We ran SevenNet-l3i5 (machine-learned potential) on Ga2AlInSb4 [Pm] and found that its energy of mixing from GaAlSb2 and GaInSb2 in the R3m structure is 1.717 meV/atom. When rhombohedral ordered Ga₀.₅Al₀.₁₂₅In₀.₃₇₅Sb [R3m] is calculated with HSE06 (remark: doubtful: it includes the strain energy of another functional's geometry), the energy of mixing from GaAlSb2 and GaInSb2 in the R3m structure is 1.859 meV/atom.